DFT results

r²SCAN+rVV10 run on Cd3Mg2S4Se (Imm2, orthorhombic) (remark: doubtful) finished: mh* (harmonic average over directions) = 0.522 m_0